Calculations on La<sub>2</sub>Yb<sub>2</sub>Sb<sub>3</sub> (I2<sub>1</sub>3) with a learned potential, Reuss's bound at 300 K, on a structure that the potential relaxed and DFT didn't yield a bulk modulus in the Reuss approximation at room temperature computed with a machine-learned force field of 48.4 GPa.
Calculations on Rb<sub>2</sub>NiTe<sub>2</sub> (Immm) with r2SCAN, of the electrons alone yield an index of refraction of 2.534 and a linear birefringence of 1.125.
Calculations on As<sub>2</sub>SO<sub>6</sub> (P2<sub>1</sub>2<sub>1</sub>2) with r2SCAN+D4 yield a static ε<sub>r</sub> of 9.
Calculations on PbGe<sub>5</sub>Te<sub>6</sub> (Cm) with r2SCAN+rVV10 yield a density of 6.45 g/cm^3, a formation energy with respect to competing phases of 40 meV per atom and a cohesive energy per atom of 3.30 eV atom⁻¹.
With HSE06, we obtain for inverse spinel magnesium indium oxide (Imma) a theoretical band gap E<sub>g</sub> of 3.0 eV.
With r2SCAN+rVV10, we obtain for BaCdSnAs<sub>2</sub> (Cmc2<sub>1</sub>) a static ε<sub>r</sub> of 19.
With PBEsol with the coupling to phonons, we obtain for Ba5SrPtHg2 (I4mm, No. 107) a Sommerfeld coefficient of 21.55 mJ/(mol K²).
With r2SCAN+rVV10, we obtain for alpha-CsPbI3 (Pm-3m) a min. optical phonon freq. of 12 cm^-1 and a highest phonon frequency of 133 cm^-1.